Calculations on the gas-phase dissociative ionization e⁻ + LaCl2(OEt) → LaCl(OEt) + Cl⁺ + 2 e⁻ with ωB97M-V//ωB97X-D3(BJ) (remark: not checked against measurements) yield a thermochemical threshold energy at 0 K of 18.38 eV.
Calculations on AlN:Zn,Zr (16.7 and 16.7 cat%, respectively), layered hexagonal structure with the layers fixed flat (on a wurtzite-phase (0001) template at 0% epitaxial strain, single quasirandom Al₃₂Zn₈Zr₈N₄₈ supercell) with GGA-PBEsol (remark: not checked against measurements) yield a lattice constant a of 3.225 Å and a lattice constant c of 4.625 Å.
Calculations on a C atom (in a molecule with no bond to the surface; bonded to 3 H and N; C-N 1.44 Å; one of 8 alike) of intact adsorbed Ta(NMe2)5 on clean NiAl(110) (θ = 1.08 nm⁻²) with PBEsol ΔSCF on r²SCAN+rVV10 geometries (remark: not checked against measurements) yield a core-level C 1s binding-energy shift (relative to C bonded to 3 H and N in gaseous Ta(NMe2)5, after adding the adsorbate-free surface's work function) of -1.10 eV.
With rev-vdW-DF2//r²SCAN+rVV10, we obtain for the reaction O-H* + AlMe3 → O-AlMe2* + CH4 (first ligand exchange) on monoclinic HfO₂(1̄11), hydroxylated with 2.3 nm⁻² terminal OH, 2.3 nm⁻² bridging OH and 2.3 nm⁻² H₂O (1.31 nm² slab cell) (remark: not checked against measurements; other bonds change too) an adsorption energy before reaction (negative if bound) of -1.32 eV.
Calculations on Ca-substituted SrZrO₃ perovskite (1 Ca replacing Zr, 1 O vacancy, 8-f.u. cell) (most stable arrangement identified, P1 cell fully relaxed at 0 GPa) with r²SCAN+rVV10 (remark: not checked against measurements) yield a largest displacement of O from its ideal site of 0.61 Å.
Calculations on the reaction RuCl2(CO)3* → RuCl(CO)3* + Cl* on Ru/Si-terminated CsCl-type RuSi(110) precovered with 16.5 Ru per nm² (0.97 nm² cell) with RPBE//rev-vdW-DF2 (remark: the program warned about an electronic state; an adsorbed state may be short-lived; it may split as it lands; no saddle, as the path falls straight to the products; further bonds break past the saddle) yield an energy of the proposed path's top above the adsorbed reactant of 0.07 eV.
With HSE06, we obtain for the Na_Al defect in cubic Al₈SbAs₇ (F4̄3m) (ordered alloy, 16e site, 4 As neighbours at a mean 2.48 Å) a zero phonon line (electron capture at charge -1) of 0.98 eV, a relaxation energy (electron capture at charge -1) of 0.23 eV, a mean phonon energy (electron capture at charge -1) of 34 meV, a lower bound on the Huang Rhys factor (electron capture at charge -1) of 6.7, a classical barrier to nonradiative capture (electron capture at charge -1) of 0.63 eV and an emission peak if radiative (electron capture at charge -1) of 0.75 eV.
Calculations on an O vacancy near the interface of Al2O3 on Ge(001) (0.4 Å into the amorphous Al2O3 from interface 1, the upper (001) face of Ge against Al2O3) with r²SCAN (remark: one site in one model; one charge is only metastable; includes a wider rearrangement of the stack; the carrier is trapped on other atoms nearby; its rebonding leaves an atom further out short of a bond; the same calculation in HSE06 missed its lab check) yield a transition level above valence band of Ge (0/-1) of 0.71 eV, a transition level above valence band of Ge (0/-2) of 0.56 eV and a transition level above valence band of Ge (-1/-2) of 0.40 eV.
Calculations on the reaction SiH2Cl* → SiH2* + Cl* (decomposition of an adsorbed fragment; the group's Cl moves to a surface Ge atom that is three or more bonds from its site, and its Si atom bonds to a surface Ge atom that is two bonds from its site) at the two atoms of one dimer (Ge-SiH2Cl and Ge-Cl) on otherwise clean Ge(001)-2×1 with an in-plane strain of −1.5% (2.48 nm² slab cell) with RPBE//r²SCAN+rVV10 (remark: not checked against measurements; the reference surface relaxed to a lower form) yield a reaction energy (to the product, at the best site found) of 0.12 eV.
With B2GP-PLYP-D3(BJ)//ωB97X-D3(BJ), we obtain for gaseous MnCp(CO)(N2) (name: carbonyl(cyclopentadienyl)(dinitrogen)manganese) (remark: not checked against measurements; a ground state's spin is unsure; spin-contaminated) a vertical ionization energy of 6.55 eV, an adiabatic ionization energy of 6.04 eV, a vertical electron affinity of 0.13 eV and an adiabatic electron affinity of 0.50 eV.
Calculations on RhCl(PF₃)₂ on CH₃-precovered Rh(211) (7.9 CH₃/nm²) (simulation cell of 1.78 nm² in the surface plane) with optB88-vdW//rev-vdW-DF2 (remark: the same calculation in rev-vdW-DF2 missed its lab check on clean surfaces; the layer rearranges into a higher form than its reference, and a lower one may exist; a pose with a barely broken bond is lower; an adsorbed state may be short-lived; a bond is so stretched that an adsorbate may be little more than its pieces; it may split as it lands; the search may have missed a lower arrangement of the layer) yield a change in adsorption energy from the clean surface (positive if weaker) of 3.47 eV.
Calculations on V_O in a-In-Sn-Zn-O (In:Sn:Zn = 4:1:1) (averaged over sites) with DD-PBE0 (remark: a learned potential made the glass; not checked against measurements) yield a lowest single-hop barrier (charge +2, the vacancy moves) of 0.64 eV.
With HSE06+D3(BJ), we obtain for S on O's site near the interface of amorphous HfO2 on monolayer MoS2 (1.2 Å into the amorphous HfO2 from interface 1, at a site bonded to 3 Hf) (remark: one site in one model; this method missed its lab check) an isotropic S-33 hyperfine coupling of the atom with the most spin (charge state +3) of 28.5 MHz.
With transition-state theory on r²SCAN+rVV10, we obtain for the etch step (*Ge)(*Si)SiF2 + HF(g) + H2O(g) → (*Ge)SiF3 + *SiH + H2O(g) (HF breaking the Si-Si back bond, with H2O as the proton's relay; once the site has reacted with 1 HF) on Si₀.₅Ge₀.₅(100)-2×1 with one H saturating the dangling bond of each dimer atom (at the Si initially bonded to F at 1.60 and 1.61 Å, Si at 2.35 Å and Ge at 2.39 Å, breaking its 2.35 Å bond, 1.22 nm² cell) (remark: this method missed its lab check on barriers; a lower path may exist; one random arrangement of the alloy) a log10 of the rate constant of crossing the barrier in s⁻¹ (from the adsorbed state, 25 °C) of -8.0, a log10 of the rate constant of crossing the barrier in s⁻¹ (from the adsorbed state, 250 °C) of 0.0 and a log10 of the rate constant of crossing the barrier in s⁻¹ (from the adsorbed state, 600 °C) of 4.1.
With r²SCAN+rVV10, we obtain for the reaction O-H* + O-Sb(NMe2)2* → (O)2Sb(NMe2)* + HNMe2 (later ligand exchange; following O-H* + Sb(NMe2)3 → O-Sb(NMe2)2* + HNMe2; the grafted Sb is bonded to one O of the surface) on a-SiO₂ with 4.1 OH/nm² (1.45 nm² slab cell) (remark: may be largely strain; one patch of a glass that a learned potential made) a zero-point correction to the reaction energy (to the separated products) of -0.03 eV.
Calculations on the aqueous wet-etch step in which water breaks the Si-Br bond of the post-halogen-etch silicon model cluster Si(SiH₃)₃-Br (associative pathway in pure water, 4 extra explicit H2O) with PBE0-D3(BJ)/SMD//B3LYP-D4 (remark: this method missed its lab check; no saddle was found, so a constrained structure stands in for it) yield a Gibbs energy of the first transition state relative to the separated reactants (Si-O forms, 25 °C) of 39.7 kJ/mol.
With r²SCAN, we obtain for Mg-substituted polar orthorhombic Hf₀.₂₅Zr₀.₇₅O₂ with Mg on 3.12% of cation sites and 1.56% of the O sites vacant to compensate it (no applied stress, random alloy modelled by one Zr₂₄Hf₇MgO₆₃ SQS, single-domain, axis convention: 1 the longest axis, 3 parallel to P on the fluorite-referenced branch) (remark: not checked against measurements) a piezoelectric constant d33 of -1.4 pm/V, a piezoelectric constant d31 of -3.8 pm/V, a piezoelectric constant d32 of -2.8 pm/V, a piezoelectric constant d15 of -3.8 pm/V, a piezoelectric constant d24 of 8.4 pm/V and a piezoelectric constant d33,f of a clamped film (along c) of -3.35 pm/V.
Calculations on MoBr₄(ads) → MoBr₃(ads) + Br(ads) on Mo(110) at a NH precoverage of 10.7 nm⁻² (simulation cell of 1.12 nm² in the surface plane) with harmonic transition-state theory on RPBE//rev-vdW-DF2 (remark: an adsorbed state may be short-lived; may be too fast, as any rise to the separated fragments isn't counted) yield a log10 of the forward rate constant in s⁻¹ (200 °C) of 12.2, a log10 of the forward rate constant in s⁻¹ (300 °C) of 12.2 and a log10 of the forward rate constant in s⁻¹ (400 °C) of 12.2.
With PBEsol ΔSCF on r²SCAN+rVV10 geometries, we obtain for an F atom (bonded to C; one of 6 alike) of intact adsorbed hexafluoroacetylacetone (enol) on bare RuAl(110) (coverage 1.00 per nm²) (remark: not checked against measurements) a core-level F 1s binding-energy shift (relative to F bonded to C in gaseous Hhfac, a mean over 6 such atoms, after adding the adsorbate-free surface's work function) of -2.24 eV.
With HSE06, we obtain for the Co_Zr defect in monoclinic zirconia (P2₁/c) (charge 0, spin 5/2, about C1 symmetry, nucleus: Zr with 7 O at 2.05 to 2.26 Å, 3.8 Å from the atom with the most spin) a net spin on the atom (in its Voronoi cell) of 0.010 electrons, a net s spin on the atom (in its PAW sphere) of 0.003 electrons, a net p spin on the atom (in its PAW sphere) of 0.002 electrons, a net d spin on the atom (in its PAW sphere) of 0.005 electrons and a net f spin on the atom (in its PAW sphere) of 0.001 electrons.
With ωB97M-V//r²SCAN+rVV10, we obtain for the reaction Sr(dmae)* + F* → Sr vacancy + SrF(dmae)(g) (dmae = 2-dimethylaminoethoxide) at a top Sr atom (originally bonded to 7 F) on SrF₂(111) facet (lateral cell area of 1.29 nm²) (remark: not checked against measurements) a desorption energy of the etch product of 6.82 eV.
Calculations on the oxidation of the Ga–Sb bond in the GaSb cluster model GaCl₂(H₂O)-SbH₂ by H₂O₂ in aqueous solution (3 further explicit waters, etchant at 1 mol/L, a second alternative to the lowest path found, multistep oxidation) with ωB97M-V/SMD//B3LYP-D4 (remark: this method missed its lab check; the vibrations don't confirm a saddle; probably too high, as this functional overestimates saddles with a long O-O bond; the metal has fewer neighbors than in many solids, so may react far more easily than its film; the metal may hold too few waters; ωB97M-V's barriers on metals are below measured ones) yield a Gibbs energy barrier at 25 °C (largest rise from the reactants or any minimum reached first) of 116.0 kJ/mol.
Calculations on an O atom (neighbours Ga at 1.81 Å (which has 4 O), Ga at 1.87 Å (4 O), In at 2.17 Å (4 O); 2.36 Å from the defect) at interstitial H (charge -1; as H on metal; nearest metals Ga at 1.8 Å, In at 2.0 Å, In at 2.7 Å, Ga at 3.2 Å and In at 3.4 Å) in a-In-Ga-O (cation ratio In:Ga = 1:2) with LAK ΔSCF on r²SCAN geometries (remark: not checked against measurements; a learned potential made the glass; usually not the lowest form at this charge; without the cell's charged background, about 0.2 eV higher per unit of positive charge) yield a core-level O 1s binding-energy shift (relative to its element's mean in the defect-free film) of 0.14 eV.
With r²SCAN on HSE06 geometries, we obtain for Mg_B–V_N in zincblende boron nitride (charge +1, spin 1/2, about C3v symmetry, nucleus: N with 4 B at 1.49 to 1.61 Å, 1.49 Å from the atom with the most spin, mean of 6 alike) a quadrupole coupling eQVzz/h of ¹⁴N of -0.83 MHz and a net spin on the atom (in its Voronoi cell) of 0.018 electrons.
With HSE06 ΔSCF on r²SCAN+rVV10 geometries, we obtain for a Cl atom (bonded to Zn of the surface) of the adsorbed product of the step O-SnCl3* + H2O → O-SnCl2(OH)* + HCl (earlier: SnCl4 binds at O-H and loses Cl as HCl) on hydroxyl-terminated wurtzite ZnO(0001) with bridging OH at a surface density of 5.6 nm⁻² (θ = 0.92 nm⁻²) (remark: its lab check passed, but had no case like this; the slab has an unscreened polarization field; the slab's own field lowers the top's lines by roughly 0.2 eV against the substrate's; the product may have lower forms) a core-level Cl 2p3/2 binding energy (from the vacuum level of the adsorbate-free surface, calibrated to one measured line) of 201.42 eV.
Calculations on Cu interstitial migration in orthorhombic dinickel silicide (Ni₂Si) (Pnma) (lattice constants ordered as b < a < c) with r²SCAN (remark: not checked against measurements) yield a migration barrier (along [010]) of 0.43 eV, a migration barrier (in all three dimensions) of 0.60 eV and a solution energy at the highest saddle (against bulk Cu) of 4.17 eV.
With LDA on r²SCAN+rVV10 geometries, we obtain for a free-standing α-Al₂O₃(112̄0) slab (corundum, R3̄c) with 6 cation layers (indices based on a 4.8 × 4.8 × 13.0 Å unit cell, Cl substituted for 1 O per 36 Å² on each face, 2 Cl per O removed) (remark: not checked against measurements) a surface energy (mean of both faces, relative to the crystal and free HCl and H2O at 0 K) of 1.67 J/m², an energy relative to the bulk α (corundum, R-3c) phase and free HCl and H2O at 0 K of 307.8 meV per cation, an energy change from the bare film (per O replaced by 2 Cl, taking up HCl and giving off H2O, negative if favorable) of -1.641 eV and a magnitude of the difference between its faces' vacuum levels of 0.00 eV.
Calculations on a Ga atom (bonded to 4 O; 3.98 Å from the defect) at an O vacancy holding one H (charge +1; as H on metal; the missing O was bonded to 1 In, 2 Ga and 1 Zn; nearest metals Ga at 1.9 Å, In at 2.4 Å, Zn at 2.5 Å, Ga at 2.6 Å and Ga at 3.5 Å) in a-In–Ga–Zn–O with cation ratio In:Ga:Zn = 3:2:1 with r²SCAN (remark: not checked against measurements; a learned potential made the glass; without the cell's charged background, about 0.2 eV higher per unit of positive charge; with the core hole its sign may differ) yield an initial-state Ga 1s binding-energy shift (relative to its element's mean in the defect-free film) of -0.01 eV and an initial-state Ga 1s binding-energy shift (relative to the same atom without the defect) of 0.01 eV.
Calculations on gaseous PtMe3(NH2) (name: amidotrimethylplatinum) with ωB97M-V without VV10//ωB97X-D3(BJ) (remark: not checked against measurements) yield a mean static electronic polarizability of 14.0 Å³.
Calculations on an ordered monolayer of the carboxylic acid C7HF5O2 (R-COOH → RCOO* + ½ H2, R = pentafluorophenyl) on pristine Ru(0001) (coverage 3.97 molecules nm⁻², 2 per surface cell) with optB88-vdW on rev-vdW-DF2 geometries (remark: not checked against measurements) yield a reaction energy per molecule (from the uncoated surface and the gas, negative if favourable) of -2.14 eV.
With GGA-PBEsol, we obtain for In₂S₂Se quintuple layer of α-In₂Se₃ type (Se-In-S-In-S from the top) (the polar form is the one with its fourfold metal below, in a form with sixfold metals and the middle anion off-centre, on the polar form's lattice) (remark: not checked against measurements) an energy relative to the polar form of 12.66 meV per 5-atom cell.
Calculations on the W_Si defect in diamond cubic silicon (q = -1, S = 1/2, n_def = 1 × 10²⁰ cm⁻³, no scattering by free electrons or holes) with HSE06 (partly with r²SCAN force constants) + T-matrix and Boltzmann transport (remark: the same calculation in r2SCAN missed its lab check on dopants that give free carriers; leaves out scattering by the defect's spin or reorientation; from a small supercell, whose images affect the defect strongly; the force constants are rough) yield a lattice thermal conductivity at 300 K (free paths limited by boundaries to 20 nm) of 12.7 W/(m K), a lattice thermal conductivity at 300 K (free paths limited by boundaries to 100 nm) of 22.9 W/(m K) and a lattice thermal conductivity at 300 K (free paths limited by boundaries to 1000 nm) of 32.2 W/(m K).